DFT results

## Sc6AuBi2 (space group P-62m)
r²SCAN results
per-atom electron population of the occupied Bi(6p) states: 4.0
DOS-weighted average of E − EF over occupied Bi 6p states: -3.38 eV

## orthorhombic NdMnO₃
r2SCAN+U results
per-atom electron population of the occupied Nd(5d) states: 1.2
centre of gravity of the occupied Nd 5d states with respect to the top of the valence band: -4.21 eV
per-atom electron population of the occupied Mn(3d) states: 4.9
centre of gravity of the occupied Mn 3d states with respect to the top of the valence band: -4.24 eV
per-atom electron population of the occupied O(2p) states: 5.0
centre of gravity of the occupied O 2p states with respect to the top of the valence band: -3.73 eV

## CaLaPdPt (space group #38)
r²SCAN results
per-atom electron population of the occupied Pt(5d) states: 9.2
DOS-weighted average of E − EF over occupied Pt 5d states: -3.09 eV

## CuAuO₂ (space group #98)
r²SCAN results
per-atom electron population of the occupied Cu(3d) states: 9.4
DOS-weighted average of E − EF over occupied Cu 3d states: -2.72 eV
per-atom electron population of the occupied Au(5d) states: 9.1
DOS-weighted average of E − EF over occupied Au 5d states: -4.88 eV
per-atom electron population of the occupied O(2p) states: 5.0
DOS-weighted average of E − EF over occupied O 2p states: -5.55 eV

## C6H16N6O6 (space group P21/c)
r2SCAN+rVV10 results
per-atom electron population of the occupied N(2p) states: 4.2
centre of gravity of the occupied N 2p states with respect to the top of the valence band: -5.96 eV

## Ba₄Cu₃ScO₉ (space group #223)
r²SCAN results
per-atom electron population of the occupied Ba(5p) states: 5.9
DOS-weighted average of E − EF over occupied Ba 5p states: -11.23 eV
per-atom electron population of the occupied Cu(3d) states: 9.2
DOS-weighted average of E − EF over occupied Cu 3d states: -3.07 eV
per-atom electron population of the occupied Sc(3d) states: 1.3
DOS-weighted average of E − EF over occupied Sc 3d states: -3.24 eV

## YSc3Pd8Sn4 (space group R-3m)
r²SCAN results
per-atom electron population of the occupied Sn(5s) states: 1.3
DOS-weighted average of E − EF over occupied Sn 5s states: -8.14 eV
per-atom electron population of the occupied Sn(5p) states: 3.0
DOS-weighted average of E − EF over occupied Sn 5p states: -3.33 eV

## YAg₂Zn₃ (space group #191)
r²SCAN results
per-atom electron population of the occupied Y(4d) states: 2.5
DOS-weighted average of E − EF over occupied Y 4d states: -2.02 eV
per-atom electron population of the occupied Ag(4d) states: 9.8
DOS-weighted average of E − EF over occupied Ag 4d states: -5.46 eV
per-atom electron population of the occupied Zn(3d) states: 10
DOS-weighted average of E − EF over occupied Zn 3d states: -7.50 eV

## CaEuPBr (space group R3m)
r2SCAN+rVV10 results
per-atom electron population of the occupied Eu(5d) states: 1.4
DOS-weighted average of E − EF over occupied Eu 5d states: -3.84 eV
per-atom electron population of the occupied Eu(4f) states: 6.9
DOS-weighted average of E − EF over occupied Eu 4f states: -0.17 eV
per-atom electron population of the occupied P(3p) states: 4.4
DOS-weighted average of E − EF over occupied P 3p states: -2.31 eV

## AgAu2 (space group P-3m1)
r²SCAN results
per-atom electron population of the occupied Ag(4d) states: 9.9
DOS-weighted average of E − EF over occupied Ag 4d states: -4.55 eV
per-atom electron population of the occupied Au(5d) states: 9.8
DOS-weighted average of E − EF over occupied Au 5d states: -4.25 eV

## YSnSe (space group #139)
r2SCAN+rVV10 results
per-atom electron population of the occupied Y(4d) states: 1.9
per-atom electron population of the occupied Sn(5s) states: 1.4
DOS-weighted average of E − EF over occupied Sn 5s states: -7.30 eV
per-atom electron population of the occupied Sn(5p) states: 2.8
per-atom electron population of the occupied Se(4p) states: 4.7
DOS-weighted average of E − EF over occupied Se 4p states: -3.29 eV

## Pd6Pt2Al (space group C2/m)
r²SCAN results
per-atom electron population of the occupied Pd(4d) states: 9.3
DOS-weighted average of E − EF over occupied Pd 4d states: -2.75 eV
per-atom electron population of the occupied Pt(5d) states: 9.0
DOS-weighted average of E − EF over occupied Pt 5d states: -3.04 eV
per-atom electron population of the occupied Al(3p) states: 2.0
DOS-weighted average of E − EF over occupied Al 3p states: -4.21 eV

## TaAuZn₂ (space group #99)
r²SCAN results
per-atom electron population of the occupied Ta(5d) states: 4.4
DOS-weighted average of E − EF over occupied Ta 5d states: -2.30 eV
per-atom electron population of the occupied Au(5d) states: 9.6
DOS-weighted average of E − EF over occupied Au 5d states: -5.33 eV
per-atom electron population of the occupied Zn(3d) states: 10
DOS-weighted average of E − EF over occupied Zn 3d states: -7.86 eV

## TaCrP (space group #189)
r²SCAN results
per-atom electron population of the occupied Ta(5d) states: 4.2
DOS-weighted average of E − EF over occupied Ta 5d states: -3.40 eV
per-atom electron population of the occupied Cr(3d) states: 5.3
DOS-weighted average of E − EF over occupied Cr 3d states: -2.16 eV
per-atom electron population of the occupied P(3p) states: 3.6
DOS-weighted average of E − EF over occupied P 3p states: -5.64 eV

## C14H16N2O2S4 (space group P21/c)
r2SCAN+rVV10 results
per-atom electron population of the occupied N(2p) states: 3.5
centre of gravity of the occupied N 2p states with respect to the top of the valence band: -6.64 eV
per-atom electron population of the occupied S(3p) states: 4.0
centre of gravity of the occupied S 3p states with respect to the top of the valence band: -2.65 eV

## C₁₀H₁₆N₄Se₃ (space group #4)
r2SCAN+rVV10 results
per-atom electron population of the occupied Se(4p) states: 4.1
centre of gravity of the occupied Se 4p states with respect to the top of the valence band: -1.79 eV